{"compound": "[FeF3(H2O)3](aq)", "system": "octahedral, sextet", "method": "ωB97M-V/SMD//B3LYP-D4 with no outer waters", "lowest Fe–F Wiberg bond index": 0.41, "max Wiberg BO for Fe–F bonds": 0.42, "Wiberg bond index between iron and the aqua ligand": 0.16}